formula & case & theory & remark & HOMO level, with the atom-side vacuum level as zero [eV] & lowest unoccupied eigenvalue aligned to the electrostatic vacuum potential on the atom's side [eV] \\
\hline
single Al atom on free-standing ML 1T-HfSe$_{2}$ with a top-bottom Se vacancy pair at the shortest possible separation & relaxed adsorbed position, 46 atoms per periodic cell of the sheet & HSE06+rVV10 on r2SCAN+rVV10 geometries & the spin state depends on the k-mesh & -4.94 & -4.62 \\
one yttrium atom on an unsupported 1H-MoS$_{2}$ monolayer with two neighbouring columns of sulfur removed & relaxed adsorbed position, 77 atoms per periodic cell of the sheet & HSE06+rVV10 on r2SCAN+rVV10 geometries & - & -5.26 & -4.52 \\